1. freestanding (0001)-oriented film of wurtzite GaN (P63mc, 2 cation layers thick), OH⁻/H⁺ adsorbed on the positive/negative polar surface, 3 of each per 2×2 supercell of area 35 Å²: r²SCAN+rVV10 (remark: not checked against measurements; it may have no barrier to the lower form; only metastable) energy relative to the most stable structure found for this film 36 meV per cation